Computed values

Within PBEsol, Rh6Ta7 (R-3m) is found to have a lowest optical phonon at the zone centre (negative if imaginary) of 57.46 cm⁻¹.